CTe2 (carbon ditelluride) in #60 by HSE06+D3 -> theoretical direct gap Eg,dir 1.596 eV, hole effective mass mh* harmonically averaged over directions 0.491 m_e